DFT results

[RPBE//rev-vdW-DF2] Mo(321) with adsorbed CH3C(CH2)(CH3)N (remark: the same calculation in rev-vdW-DF2 missed its lab check): ΔEf (vs. CH4(g), NH3(g), H2(g)) = 2.98 eV
[r2SCAN+rVV10//rev-vdW-DF2] cyclo-CCCCHCHCH adsorbed on Ru(10-15) (remark: the same calculation in rev-vdW-DF2 missed its lab check): formation energy (reference species: CH4(g), H2(g)) = 6.66 eV
[DFT-r2SCAN] self-trapped hole center in the peroxide configuration (q = +2) in a low-density (4.75 g/cm³) a-InGaZnO4 model, on atoms within a few Å of an O site at the top of the valence band, originally bonded to Zn at 2.00 Å, Zn at 2.07 Å, Zn at 2.18 Å, In at 2.20 Å, Fermi level at the conduction band minimum, against the perfect film (remark: a learned potential made the glass; not checked against measurements, and a related check on crystals missed; one site in one model; the holes would rather be in the valence band): E^f (q = +2) = 3.78 eV
[rev-vdW-DF2] CH3CHCHC adsorbed on Ir(211) (remark: this method missed its lab check): formation energy (reference species: CH4(g), H2(g)) = 2.42 eV